DFT results

When W2MoTeO12 [P1] is calculated with DFT (PBE) (remark: doubtful: the cell and its end members may not have kept one structure), the E_mix (ref. WMoO6 and WTeO6, both P21) is 5.231 meV atom⁻¹.